HSE06 hybrid DFT run on tetragonal HfTi3C2N2 (110) surface (space group P4mm), 8.7 Å film finished: density of states within about 0.2 eV of the Fermi level = 0.166 states/eV per atom
rev-vdW-DF2 run on Sr4S3 (space group R-3m), (10-11) surface, 3.6 Å film finished: density of states within about 0.2 eV of the Fermi level = 0.441 states/eV per atom
HSE06 hybrid DFT run on tetragonal Zr-Mn-Pt compound ZrMnPt2 (space group I4/mmm) finished: density of states within about 0.2 eV of the Fermi level = 0.304 states/eV per atom, spin polarisation near the Fermi level = -14.37 %, largest spin moment on one atom = 4.413 μB
r2SCAN meta-GGA run on rhombohedral V-W compound V4W (space group R-3m) finished: density of states within about 0.2 eV of the Fermi level = 1.404 states/eV per atom
TASK run on orthorhombic Zr-Ag-Zn compound Zr2Ag4Zn3 (001) surface (space group Fmmm), 13.4 Å film finished: density of states within about 0.2 eV of the Fermi level = 0.506 states/eV per atom
rev-vdW-DF2 run on InGa2Te4 (space group I-42m) finished: density of states within about 0.2 eV of the Fermi level = 0.357 states/eV per atom
DFT (PBEsol) run on Y2SiSe (space group R-3m) finished: density of states within about 0.2 eV of the Fermi level = 0.266 states/eV per atom, mean Fermi velocity = 4.555 10⁵ m/s
HSE06 hybrid DFT run on tetragonal Hf-Ti-Pd compound HfTi3Pd2 (space group P4mm) finished: density of states within about 0.2 eV of the Fermi level = 0.511 states/eV per atom
DFT (PBEsol) run on V3Ga2 (space group P4/mbm), (100) surface, 6.5 Å film finished: density of states within about 0.2 eV of the Fermi level = 1.052 states/eV per atom
HSE06 hybrid DFT run on orthorhombic Sr-Sn-Bi compound Sr2Sn2Bi (110) surface (space group Cmmm), 8.7 Å film finished: density of states within about 0.2 eV of the Fermi level = 0.473 states/eV per atom
DFT (PBEsol) run on monoclinic PdCo3SiGe3 (010) surface (space group Cm), 3.6 Å film (remark: doubtful: this method may have relaxed the cell to another structure than the given one) finished: density of states within about 0.2 eV of the Fermi level = 1.008 states/eV per atom
HSE06 hybrid DFT run on L12 TiAl3 (111) surface, 9.1 Å film finished: density of states within about 0.2 eV of the Fermi level = 0.254 states/eV per atom
DFT (PBEsol) run on orthorhombic Sc-Cu-Sn compound Sc2Cu2Sn (space group Cmmm) finished: density of states within about 0.2 eV of the Fermi level = 0.766 states/eV per atom, shear modulus (Hill average) = 43.01 GPa, Young's modulus (Hill average) = 112.0 GPa, Poisson's ratio (Hill average) = 0.302, longitudinal speed of sound in a polycrystal = 4.902 km/s, transverse speed of sound in a polycrystal = 2.612 km/s
DFT (PBEsol) run on tetragonal Ta-Al compound TaAl (space group I41/amd) finished: density of states within about 0.2 eV of the Fermi level = 0.580 states/eV per atom, mean Fermi velocity = 4.870 10⁵ m/s
r2SCAN meta-GGA run on Na2LiCoH6 (sodium lithium cobalt hydride), (110) film, about 7 Å thick, with Cl for the outermost H (remark: doubtful: the cell's symmetry or starting geometry may have kept it from a lower structure) finished: density of states within about 0.2 eV of the Fermi level = 0.237 states/eV per atom
DFT (PBEsol) run on MnAu3 (space group I4/mmm), (100) surface, 4.0 Å film finished: density of states within about 0.2 eV of the Fermi level = 0.410 states/eV per atom, spin polarisation near the Fermi level = -21.35 %, largest spin moment on one atom = 4.229 μB
DFT-LDA run on hexagonal Mn2IrN (manganese iridium nitride) (space group P-6m2) finished: density of states within about 0.2 eV of the Fermi level = 1.026 states/eV per atom, mean Fermi velocity = 2.994 10⁵ m/s
r2SCAN meta-GGA run on AgAl (space group Fd-3m), (001) surface, 6.0 Å film (remark: doubtful) finished: density of states within about 0.2 eV of the Fermi level = 0.318 states/eV per atom
optB88-vdW run on rhombohedral Pd-Au-Sn compound Pd2AuSn4 (10-11) surface (space group R-3m), 3.7 Å film finished: density of states within about 0.2 eV of the Fermi level = 0.705 states/eV per atom
DFT (PBEsol) run on tetragonal Nb-V-W compound NbV4W5 (110) surface (space group P4/mmm), 8.7 Å film finished: density of states within about 0.2 eV of the Fermi level = 0.880 states/eV per atom
HSE06 hybrid DFT run on hexagonal La-Pd-Pb compound LaPdPb (10-10) surface (space group P-62m), 6.7 Å film finished: density of states within about 0.2 eV of the Fermi level = 0.653 states/eV per atom
HSE06 hybrid DFT run on monoclinic Ca-Bi compound Ca2Bi3 (space group C2/m) finished: density of states within about 0.2 eV of the Fermi level = 0.374 states/eV per atom
HSEsol+SOC run on W-Mo compound W5Mo4, (100) film, about 9 Å thick, with Ru for the outermost W finished: density of states within about 0.2 eV of the Fermi level = 0.556 states/eV per atom
DFT (PBEsol) run on Sc2Ni2Si (space group C2/c) finished: density of states within about 0.2 eV of the Fermi level = 0.673 states/eV per atom, shear modulus (Hill average) = 46.41 GPa, Young's modulus (Hill average) = 124.4 GPa, Poisson's ratio (Hill average) = 0.341, longitudinal speed of sound in a polycrystal = 6.055 km/s, transverse speed of sound in a polycrystal = 2.977 km/s